Calculated properties

transition-state theory on rev-vdW-DF2//r2SCAN+rVV10 predicts that MoO2Cl2 adsorbed on a full inhibitor layer of tris(dimethylamino)(methyl)silane (bound by SiMe(NMe2)3 + H* → SiC5H15N2* + C2H7N; 1.4 per nm²), less one molecule per cell, on amorphous SiO2 surface with an OH density of 4.1 nm⁻² (10 Pa gas pressure, 1.45 nm² cell) (remark: not checked against measurements; one patch of a glass that a learned potential made; the slab has a lower form; with estimated vibrations) has a log10 of the equilibrium fractional coverage by the intact molecule, ignoring reactions (400 °C) of -9.2. transition-state theory on rev-vdW-DF2//r2SCAN+rVV10 gives pyrrole adsorbed on bare TiN(100) surface (10 Pa gas pressure, 1.16 nm² cell) (remark: not checked against measurements) a log10 of the equilibrium fractional coverage by the intact molecule, ignoring reactions (250 °C) of -6.3. transition-state theory on r2SCAN+rVV10 gives dichlorobis(cyclopentadienyl)hafnium adsorbed on amorphous WO3, OH coverage 4.1 nm⁻² (native WOx model) (10 Pa gas pressure, 1.46 nm² cell) (remark: not checked against measurements; one patch of a glass that a learned potential made) a log10 of the equilibrium fractional coverage by the intact molecule, ignoring reactions (250 °C) of -5.0. transition-state theory on optB88-vdW//r2SCAN+rVV10 predicts that H2 adsorbed on bare NiSi(010), in the setting Pnma, whose b is the shortest axis (1.13 nm² cell, gas at 10 Pa) (remark: not checked against measurements; the slab has a lower form) has a log10 of the equilibrium fractional coverage by the intact molecule, ignoring reactions (250 °C) of -9.6. transition-state theory on HSE06-D3(BJ)//r2SCAN+rVV10 gives tetrakis(dimethylamido)molybdenum adsorbed on a full inhibitor layer of acetylacetone (enol) (bound by Hacac + OH* → C5H7O2* + H2O; 3.6 per nm²) on amorphous Al2O3 with 7.2 OH per nm² (1.11 nm² cell, gas at 10 Pa) (remark: not checked against measurements; one patch of a glass that a learned potential made; the slab has a lower form; with estimated vibrations) a log10 of the equilibrium fractional coverage by the intact molecule, ignoring reactions (250 °C) of -8.9. transition-state theory on rev-vdW-DF2//r2SCAN+rVV10 predicts that (2,4-dimethylpentadienyl)(ethylcyclopentadienyl)ruthenium adsorbed on a full inhibitor layer of butanal (bound by butanal → C4H8O*; 0.9 per nm²) on amorphous Si3N4 with 4.3 NH2 and 4.3 NH per nm² (1.16 nm² cell, gas at 10 Pa) (remark: not checked against measurements; crowded by its periodic images; one patch of a glass that a learned potential made; the slab has a lower form; with estimated vibrations) has a log10 of the equilibrium fractional coverage by the intact molecule, ignoring reactions (250 °C) of -6.9. transition-state theory on optB88-vdW//r2SCAN+rVV10 gives aniline adsorbed on tungsten (110) surface with an ordered (2×1) oxygen adlayer in three-fold hollows at half-monolayer coverage (10 Pa gas pressure, 1.13 nm² cell) (remark: not checked against measurements) a log10 of the equilibrium fractional coverage by the intact molecule, ignoring reactions (250 °C) of -2.3. transition-state theory on r2SCAN+rVV10 predicts that MoCl5 adsorbed on clean (110) facet of Ta (10 Pa gas pressure, 1.23 nm² cell) (remark: a lower, reacted state exists) has a log10 of the equilibrium fractional coverage by the intact molecule, ignoring reactions (250 °C) of 0.0. transition-state theory on ωB97M-V//r2SCAN+rVV10 gives Ge2H6 adsorbed on Si0.5Ge0.5(100)-(2×1), with one H on each dimer atom (1.22 nm² cell, gas at 10 Pa) (remark: not checked against measurements; one random arrangement of the alloy) a log10 of the equilibrium fractional coverage by the intact molecule, ignoring reactions (250 °C) of -7.7. transition-state theory on rev-vdW-DF2//r2SCAN+rVV10 predicts that TiCl4 adsorbed on a full inhibitor layer of butanethiol (bound by BuSH → C4H9S* + ½ H2; 5.7 per nm²) on bare Ru(0001) (1.57 nm² cell, gas at 10 Pa) (remark: not checked against measurements; with estimated vibrations) has a log10 of the equilibrium fractional coverage by the intact molecule, ignoring reactions (250 °C) of -7.4. transition-state theory on optB88-vdW//r2SCAN+rVV10 gives trimethylgallium adsorbed on amorphous HfO2 surface with an OH density of 6.7 nm⁻² (10 Pa gas pressure, 1.19 nm² cell) (remark: not checked against measurements; one patch of a glass that a learned potential made) a log10 of the equilibrium fractional coverage by the intact molecule, ignoring reactions (250 °C) of -4.7. transition-state theory on rev-vdW-DF2//r2SCAN+rVV10 predicts that tetraisopropoxohafnium adsorbed on amorphous TiO2 surface with an OH density of 4.1 nm⁻² (10 Pa gas pressure, 1.46 nm² cell) (remark: not checked against measurements; one patch of a glass that a learned potential made) has a log10 of the equilibrium fractional coverage by the intact molecule, ignoring reactions (250 °C) of 0.0.